Calculated properties

With SevenNet-l3i5 (machine-learned potential), we obtain for a (11-20) slab of NiCu3Al in R3m, No. 160 (6.5 Å film) a surface energy of 1.65 J/m². Calculations on a neutral lead vacancy defect (Vac_Pb) (site 2 of 2) in ordered MgPbS1.75Se0.25 in C2/m, No. 12 (32-atom cell, from the pure elements) with r²SCAN yield a defect formation energy of 2.31 eV. Calculations on a neutral aluminum self-interstitial (Al_i) in In3Al3PAs5 in P1, No. 1 (36-atom cell) with r²SCAN yield a computed widest gap near the Fermi level of 0.701 eV and a computed gap between filled and empty levels of 0.000 eV. With N12, we obtain for an iodine-on-selenium substitution (I_Se) (site 5 of 6) in Cd3Hg2ZnSe6 in Pm, No. 6 (1 in 12) a computed gap between filled and empty levels of 0.000 eV.